Formula  System  Functional  Remark  Distance between the Co-Si neighbours that the load stretches most (at the highest stress) [Å]  Radius of the largest void, to the nearest nucleus (at the highest stress) [Å]  Largest lateral slip between neighbouring atoms (at the highest stress) [Å]
Σ3 (111)[1-10] symmetric tilt grain boundary in fluorite CoSi2  pulled along its normal at 0 K with the lateral lattice held, 30-site bicrystal 3.8 Å across at its narrowest with boundaries 15 Å apart, 450 eV cutoff, strain counted from the clean bicrystal's length  r²SCAN  a lower structure of the boundary may exist; the cell has a further fault beside this boundary  3.12  2.3  0.0